First-principles data

Sr₃LaWN₅ (P2₁/c) was studied in r²SCAN, where its calculated density equals 5.91 g/cm3, its E_compound − E_competing phases equals 37 meV/atom and its energy of cohesion equals 5.34 eV atom⁻¹.
Within r²SCAN, SrLa2CuO5 (P4/mmm) is found to have a calculated density of 6.31 g/cm3, an E_compound − E_competing phases of 99 meV/atom and an energy of cohesion of 5.90 eV atom⁻¹.